First-principles data

crystal & symmetry & system & lab value & functional & result \\
\hline
Fe5Al4Ge & P4/mmm & - & - & MACE-MPA-0 (machine-learned potential) & bulk modulus K 149 GPa \\
ScB$_{12}$ & Fm-3m & pressure: 6 GPa & ScB12 (phase not stated) at ambient pressure: band gap 0 eV (a metal, no gap) & HSE06 & theoretical energy gap 0.0 eV \\